{"compound": "clean GaAs(110)", "system": "N atom (bonded to 2 C and Zr; one of 2 alike) of intact adsorbed ZrCp(NMe2)3, coverage 0.74 per nm²", "method": "r²SCAN+rVV10", "bond length N-C [Å]": 1.45, "bond length N-Zr [Å]": 2.08, "height above the adsorbate-free surface's top heavy atom [Å]": 4.7}
{"compound": "bare (11-20) face of 4H-SiC", "system": "N atom (bonded to 2 C and Si, and to Si of the surface) of intact adsorbed SiMe3(NMe2), coverage 0.93 per nm²", "method": "r²SCAN+rVV10", "remark": "at best metastable, as a reacted form is lower", "bond length N-C [Å]": 1.50, "bond length N-Si [Å]": 1.89, "bond length N-Si (to the surface) [Å]": 1.99, "height above the adsorbate-free surface's top heavy atom [Å]": 1.9}
{"compound": "pristine iridium (111) substrate", "system": "N atom (bonded to 2 C and Ta) of intact adsorbed Ta(NtBu)(NEt2)3, coverage 0.63 per nm²", "method": "r²SCAN+rVV10", "bond length N-C [Å]": 1.46, "bond length N-Ta [Å]": 2.03, "height above the adsorbate-free surface's top heavy atom [Å]": 3.9}
{"compound": "pristine monoclinic HfO2(-111)", "system": "N atom (bonded to 2 C and Sn, and to Hf of the surface; one of 2 alike) of intact adsorbed Sn(NMe2)4, coverage 0.76 per nm²", "method": "r²SCAN+rVV10", "bond length N-C [Å]": 1.47, "bond length N-Sn [Å]": 2.16, "bond length N-Hf (to the surface) [Å]": 2.28, "height above the adsorbate-free surface's top heavy atom [Å]": 1.4}
{"compound": "amorphous InGaZnO4 surface at a coverage of 6.9 OH per nm²", "system": "N atom (in C2H7GaNO; bonded to 2 C and Ga, and to Ga of the surface) of the adsorbed product of the step O-Ga(NMe2)2* + H2O → O-Ga(NMe2)(OH)* + HNMe2 (earlier: Ga(NMe2)3 monomer binds at O-H and loses NMe2 as HNMe2), coverage 0.86 per nm²", "method": "r²SCAN+rVV10", "remark": "one small patch, and a learned potential made the glass; the surface is metastable, as it has a lower form; the product may have lower forms", "bond length N-C [Å]": 1.47, "bond length N-Ga [Å]": 2.01, "bond length N-Ga (to the surface) [Å]": 2.01, "height above the adsorbate-free surface's top heavy atom [Å]": 0.6}